When Ca3RhGa3Ge2 (space group P-62m) is calculated with optB88-vdW (remark: doubtful: it includes the strain energy of another functional's geometry), the ΔE_f is -0.68 eV atom⁻¹.

We ran HISS on Ti3VC3 (space group Cmcm) and found that its DOS near E_F (about ±0.4 eV) is 0.303 states/eV per atom.

When N at the O position (N_O) (next to 1 Ti) in potassium dititanate (K2Ti2O5) (space group C2/m, no. 12) (1 of 20 replaced) is calculated with r2SCAN, the energy of substitution is 5.50 eV.

We ran PBEsol on a (010)-oriented surface of Ru3CoNi2 (space group Cm, no. 8) (7.8 Å thick) and found that its E_vac − E_F is 4.63 eV.

When InGaAl8P8Sb2 (space group C2) is calculated with r2SCAN+D3(BJ), the directional harmonic mean hole mass ⟨1/m_h*⟩⁻¹ is 0.338 m0.

When a (110)-oriented surface of L21 MnFe2Al (7.9 Å thick) is calculated with PBEsol (remark: not the ground state), the DOS near E_F (about ±0.2 eV) is 1.290 states/eV per atom, the spin polarization near the Fermi level is 12.26 % and the largest local spin magnetic moment μ_spin is 1.980 μB.

We ran PBEsol on Nb2Au (space group P4/nmm, no. 129) and found that its mean atomic volume is 17.4 Å³ per atom.

When a neutral Br vacancy in MgMnBi2S4Br2 (space group C2/m) (30-atom cell) is calculated with LDA (remark: not the ground state; doubtful: the moment doesn't fit the electron count, so bands are partly filled on this k-mesh), the total spin magnetic moment of the cell is 14.83 μB and the largest local spin magnetic moment μ_spin is 4.191 μB.

When Au at the Cu position (Au_Cu) (site 2 of 2) in Cu3Zn (space group I4/mmm, no. 139) (1 of 24 replaced) is calculated with r2SCAN+rVV10, the DOS near E_F (about ±0.4 eV) is 0.262 states/eV per atom.

When Ti at the Al position (Ti_Al) in ordered AlP0.75As0.25 (space group I-42m, no. 121) (1 of 16 replaced) is calculated with PBEsol+SOC, the total spin magnetic moment of the cell is 0.998 μB, the largest local spin magnetic moment μ_spin is 0.740 μB and the largest magnitude of the atomic orbital moment μ_L is 0.014 μB.

When Cu substituting for Co (site 4 of 7) in Co7Pd2Ni (space group P3m1) (14.3% Cu) is calculated with optPBE-vdW, the DOS near E_F (about ±0.4 eV) is 1.034 states/eV per atom, the spin polarization near the Fermi level is -63.92 %, the total spin magnetic moment of the cell is 11.23 μB and the largest local spin magnetic moment μ_spin is 1.792 μB.

When a (010)-oriented surface of Cs4RhO4 (space group C2/m, no. 12) (9.9 Å thick) is calculated with r2SCAN, the average nearest-neighbor distance is 2.318 angstrom, the z_max − z_min of the slab's atomic positions is 9.126 angstrom and the minimum atomic pair distance r_min is 1.866 angstrom.

When the (10-11) surface of SrRu2O6 (space group P-31m) (6.8 Å film) is calculated with LDA (remark: doubtful: it includes the strain energy of another functional's geometry), the γ_surf is 1.01 J m⁻².

When the (010) surface of LaVOSe2 (space group C2/m) (3.9 Å film) is calculated with r2SCAN, the E_vac − E_F is 4.63 eV.

We ran PBEsol on the (010) surface of Cd3S2Se (space group Cc) (10.9 Å film) and found that its E_vac − E_CBM is 4.53 eV.

When NbRh2Pt (space group P4/mmm, no. 123) is calculated with mBEEF, the DOS near E_F (about ±0.4 eV) is 0.549 states/eV per atom.

We ran HSE06+D3(BJ) on a neutral Te-site vacancy (V_Te) (site 1 of 6) in ScSb5Se3Te6 (space group P1, no. 1) (30-atom host supercell, chemical potentials taken from the elemental phases) (remark: doubtful: it includes the strain energy of another functional's geometry) and found that its defect formation energy is 2.16 eV.

When a (110)-oriented surface of LaY4Ag (space group P4/mmm, no. 123) (10.1 Å thick) is calculated with mBEEF, the E_vac − E_F is 2.89 eV.

When Se at the I position (Se_I) in iodine monochloride (ICl) (space group Cmcm, no. 63) (1 of 16 replaced) is calculated with r2SCAN+D3(BJ), the total spin magnetic moment of the cell is 1 μB and the largest local spin magnetic moment μ_spin is 0.534 μB.

We ran PBEsol on a neutral Pt-site vacancy (V_Pt) (11-fold site) in ScPt5Si (space group P4/mmm, no. 123) (28-atom host supercell, chemical potentials taken from the elemental phases) and found that its defect formation energy is 2.14 eV.

When BaSr3O3 (space group R3m, no. 160) is calculated with PBEsol, the ΔE_f is -2.22 eV atom⁻¹.

When CoIn6Bi2 (space group P-62m, no. 189) is calculated with MACE-MPA-0 (machine-learned potential), the elastic stiffness c11 is 57.85 GPa, the elastic stiffness c12 is 57.49 GPa, the elastic stiffness c13 is 44.63 GPa, the elastic stiffness c33 is 55.31 GPa and the elastic stiffness c44 is 14.49 GPa.

We ran PBEsol on Se substituting for P in CeRu2P2 (space group I4/mmm) (1 in 10) and found that its energy of substitution is 1.48 eV.

When Ta at the Y position (Ta_Y) in Y2Pd4InGe3 (space group C222, no. 21) (1 of 6 replaced) is calculated with r2SCAN, the DOS near E_F (about ±0.4 eV) is 0.505 states/eV per atom.

When SnSeTe (space group C2/m, no. 12) is calculated with HSE06, the computed band gap is 0.00 eV.

We ran r2SCAN on α-GaBr2 (space group Pnna) and found that its a-axis length is 7.635 angstrom, its b is 10.04 angstrom, its lattice parameter c is 10.19 angstrom, its density is 3.902 g/cm^3, its average nearest-neighbor distance is 2.466 angstrom and its minimum atomic pair distance r_min is 2.342 angstrom. Experimentally, GaBr2 (phase not stated) has a density of 3.46 g/cm³.

When a (110)-oriented surface of Hf2Zn2Ga (space group Cmmm, no. 65) (12.0 Å thick) is calculated with HSE06, the computed band gap is 0.00 eV.

We ran r2SCAN on a (10-10)-oriented surface of BaPt2CuGa4 (space group R-3m, no. 166) (3.7 Å thick) and found that its DOS near E_F (about ±0.2 eV) is 0.525 states/eV per atom.

We ran LDA on a (10-10) thin film of Sc3Ru2NiSn3 (thickness t ≈ 13 Å (ordered-cell indices), Hf substitution at the outermost Sc sites) and found that its E_vac − E_F is 4.45 eV.

We ran optB88-vdW on Ta at the Ti position (Ta_Ti) (12-fold site) in Ti5Se4 (space group I4/m, no. 87) (1 of 15 replaced) and found that its DOS near E_F (about ±0.4 eV) is 0.734 states/eV per atom.

We ran optB88-vdW on Mg4NiZn (space group Fmmm, no. 69) and found that its DOS near E_F (about ±0.4 eV) is 0.413 states/eV per atom.

When a (100)-oriented surface of Ba3Pd4Zn4 (space group I-43m, no. 217) (7.9 Å thick) is calculated with LDA, the E_vac − E_F is 3.96 eV.